DFT results

MnGa2S2Se2 (No. 1), In_{Ga} defect (site 2 of 2), 1 in 10 by r2SCAN+rVV10 -> cell spin magnetic moment 25 μB, largest local spin magnetic moment μ_spin 4.374 μB
SbAsO3, neutral V_{Sb} defect in a sheet, 30-atom cell by MGGAC -> cell spin magnetic moment 1 μB, largest local spin magnetic moment μ_spin 0.250 μB
Ga2Al4AsSb5 (Pmm2), Ge substituting for Ga, 1 in 8 by DFT (PBEsol) (remark: doubtful) -> cell spin magnetic moment 0.167 μB, largest local spin magnetic moment μ_spin 0.019 μB
NbSeBr3 (No. 13), neutral V_{Br} defect (site 3 of 3), 40-atom cell by rVV10 -> cell spin magnetic moment 1 μB, largest local spin magnetic moment μ_spin 0.602 μB
Sr2ZnO3 (No. 71), P_{O} defect (next to 1 Zn), 1 in 15 by BLYP+D3 -> cell spin magnetic moment 1 μB, largest local spin magnetic moment μ_spin 0.550 μB
Pt2S3Se, vanadium substituting for Pt (site 3 of 3) in a sheet, 1 in 12 by DFT (r2SCAN) -> cell spin magnetic moment 1 μB, largest local spin magnetic moment μ_spin 1.103 μB
V2Pt2S3Se5 (No. 8), P_{S} defect (site 2 of 3), 1 in 6 by r2SCAN+D3(BJ) -> cell spin magnetic moment 3.013 μB, largest local spin magnetic moment μ_spin 1.170 μB
Ge2N2O (Cm), Zn substituting for Ge, 1 in 12 by DFT (PBEsol) (remark: doubtful: it relaxed to a cell whose proportions differ from the given one's by over 8%) -> cell spin magnetic moment 2 μB, largest local spin magnetic moment μ_spin 0.387 μB
Mn2CoAl (No. 216), Li_{Co} defect, 1 in 8 by r2SCAN+rVV10 -> cell spin magnetic moment 66 μB, largest local spin magnetic moment μ_spin 3.752 μB
wolframite indium niobate, Er_{Nb} defect, 1 in 4 by DFT (PBEsol) -> cell spin magnetic moment 5 μB, largest local spin magnetic moment μ_spin 3.127 μB
MgZrSi2O7 (No. 5), neutral H_{i} defect, 33-atom cell by DFT-LDA -> cell spin magnetic moment 0.998 μB, largest local spin magnetic moment μ_spin 0.625 μB
Ca7CuPt2O12 (No. 5), N_{O} defect (site 3 of 6), 1 in 24 by WC -> cell spin magnetic moment 2.999 μB, largest local spin magnetic moment μ_spin 0.691 μB
MnAlGe (Pnma), neutral Mn-on-Ge antisite, 24-atom cell by DFT (PBEsol) (remark: doubtful: the moment doesn't fit the electron count, so bands are partly filled on this k-mesh) -> cell spin magnetic moment 3.161 μB, largest local spin magnetic moment μ_spin 2.822 μB
CaV2O5 (No. 59), W_{V} defect, 1 in 8 by SOGGA11 (remark: doubtful) -> cell spin magnetic moment 0.044 μB, largest local spin magnetic moment μ_spin 1.062 μB
Ga6AlCN6 (No. 5), middle pair by DFT (PBEsol) (remark: doubtful: the moment doesn't fit the electron count, so bands are partly filled on this k-mesh) -> cell spin magnetic moment 1.132 μB, largest local spin magnetic moment μ_spin 0.200 μB
NaLi2AcP2 (P-3m1), neutral H interstitial, 54-atom cell by M05 (remark: doubtful) -> cell spin magnetic moment 1 μB
PbPoMnO6 (No. 149), neutral V_{O} defect, 27-atom cell by DFT (r2SCAN) -> cell spin magnetic moment 6.999 μB, largest local spin magnetic moment μ_spin 2.773 μB
CsRbTl2I4 (No. 10), Pb_{Tl} defect (site 1 of 2), 1 in 8 by r2SCAN+rVV10 -> cell spin magnetic moment 1 μB, largest local spin magnetic moment μ_spin 0.476 μB
ZrO2 (P42/nmc), Zn substituting for Zr, 1 in 8 by DFT-LDA -> cell spin magnetic moment 2 μB, largest local spin magnetic moment μ_spin 0.253 μB
spinel magnesium orthogermanate, Cu_{Ge} defect, 12.5% Cu by DFT-LDA -> cell spin magnetic moment 3 μB, largest local spin magnetic moment μ_spin 0.980 μB
MoOCl3 (molybdenum oxytrichloride) (No. 5), N_{O} defect, 1 in 6 by rVV10 -> cell spin magnetic moment 5 μB
Ga7As6Sb (No. 8), neutral V_{Ga} defect (site 2 of 7), 42-atom cell by DFT (PBEsol) (remark: doubtful) -> cell spin magnetic moment 0.242 μB, largest local spin magnetic moment μ_spin 0.029 μB
orthorhombic yttrium orthoaluminate, Ta_{Y} defect, 1 in 8 by mBEEF -> cell spin magnetic moment 1.999 μB, largest local spin magnetic moment μ_spin 1.471 μB
thortveitite (scandium disilicate) (No. 12), Br_{O} defect (site 3 of 3), 1 in 21 by DFT (r2SCAN) -> cell spin magnetic moment 1 μB, largest local spin magnetic moment μ_spin 0.272 μB
K2MnH6 (Fm-3m), Bi substituting for Mn, 1 in 4 by rVV10 (remark: doubtful: the run may have ended in a false, metastable or unconverged electronic or spin state) -> cell spin magnetic moment 9.971 μB
MgZn2WO6 (R3), neutral Zn vacancy (6-fold site), 40-atom cell by TASK -> cell spin magnetic moment 1.999 μB, largest local spin magnetic moment μ_spin 0.180 μB
scheelite-type strontium chromate, vanadium substituting for Cr, 1 in 4 by vdW-DF2 -> cell spin magnetic moment 1.002 μB, largest local spin magnetic moment μ_spin 0.177 μB
hexagonal lithium manganese borate, neutral F_{i} defect, 36-atom cell by DFT (r2SCAN) (remark: not the ground state; doubtful: the cell isn't fully relaxed) -> cell spin magnetic moment 29 μB, largest local spin magnetic moment μ_spin 4.294 μB
CuFeSb (R3m), Co substituting for Cu (8-fold site), 1 in 8 by DFT (r2SCAN) (remark: doubtful) -> cell spin magnetic moment 24.07 μB
BaSi4O9 (No. 188), Rh_{Si} defect (4-fold site), 1 in 8 by r2SCAN+D3(BJ)-ATM -> cell spin magnetic moment 1 μB, largest local spin magnetic moment μ_spin 0.470 μB
HfSnO4 (Pmn21), La substituting for Hf, 1 in 4 by LAK (remark: doubtful: the moment doesn't fit the electron count, so bands are partly filled on this k-mesh) -> cell spin magnetic moment 0.665 μB, largest local spin magnetic moment μ_spin 0.108 μB
InGa3Se3S, Fe substituting for Ga (next to 1 In, 1 S and 2 Se) in a sheet, 1 in 12 by DFT (PBEsol) -> cell spin magnetic moment 3 μB, largest local spin magnetic moment μ_spin 2.558 μB